Q: What does PET-OMat-S (machine-learned potential) give for ordered Hf0.2Ti0.8N (space group I4/m) (remark: without LO-TO splitting)?
A: The top zone-centre optical mode is 598 cm⁻¹.